r2SCAN+rVV10 run on C14H8Cl3N3O5Pb (P-1) finished: mean Pb Bader volume = 22.3 Å³, mean C Bader volume = 9.6 Å³, mean O Bader volume = 15.8 Å³, mean N Bader volume = 10.8 Å³, mean H Bader volume = 6.1 Å³, mean Cl Bader volume = 28.2 Å³
DFT-r2SCAN run on BaGaAl (Cm) finished: mean Ba Bader volume = 30.1 Å³, mean Ga Bader volume = 31.0 Å³, mean Al Bader volume = 23.1 Å³
r2SCAN+U+rVV10 run on TlBiCuCl6 (C2) finished: mean Tl Bader volume = 32.2 Å³, mean Bi Bader volume = 20.6 Å³, mean Cu Bader volume = 11.1 Å³, mean Cl Bader volume = 32.0 Å³
DFT-r2SCAN run on Ag2AlTi2S6 (C2/m) finished: mean Ag Bader volume = 20.9 Å³, mean Al Bader volume = 4.6 Å³, mean Ti Bader volume = 9.2 Å³, mean S Bader volume = 25.2 Å³
r2SCAN+rVV10 run on C6H2BrF3 (Pc) finished: mean C Bader volume = 9.4 Å³, mean H Bader volume = 5.7 Å³, mean Br Bader volume = 33.3 Å³, mean F Bader volume = 15.6 Å³
DFT-r2SCAN run on Sr3GaN3 (R3m) finished: mean Sr Bader volume = 19.6 Å³, mean Ga Bader volume = 15.0 Å³, mean N Bader volume = 21.8 Å³
DFT-r2SCAN run on FeNi2Pt (P4/mmm) finished: mean Fe Bader volume = 9.9 Å³, mean Ni Bader volume = 10.8 Å³, mean Pt Bader volume = 17.5 Å³
DFT-r2SCAN run on VPt3 (Pm-3m) finished: mean V Bader volume = 9.2 Å³, mean Pt Bader volume = 16.7 Å³